DFT results

r²SCAN run on TaRuAs (space group F-43m) (remark: doubtful) finished: me* = 0.25 m_e
GGA-PBEsol run on Ca4SeS5 (space group Cm) (remark: doubtful) finished: me* = 0.31 m_e
LDA run on PbB2Se2S2 (space group C2) (remark: doubtful) finished: me* = 0.32 m_e
r2SCAN+D3(BJ)-ATM run on In3Ga2AlAs6 (space group C222) finished: me* = 0.05 m_e
GGA-PBEsol run on Ca8N2Sb2TeSe (space group Amm2) finished: me* = 0.30 m_e
mBEEF run on ScInN2 (space group C2/m) (remark: doubtful) finished: me* = 0.49 m_e
GGA-PBEsol run on Ca2Hf3O8 (space group C2/m) finished: me* = 0.93 m_e
r²SCAN run on Al5P2As3 (space group I-4m2) (remark: doubtful) finished: me* = 0.33 m_e
TASK run on Li2Al2SeTe3 (space group C2) finished: me* = 0.39 m_e
GGA-PBEsol run on In6AlP7 (space group R3m) finished: me* = 0.07 m_e
r2SCAN+D3(BJ) run on MgCdAl4O8 (space group F-43m) finished: me* = 0.37 m_e
LDA run on MgZnCd2Te4 (space group Pm) finished: me* = 0.09 m_e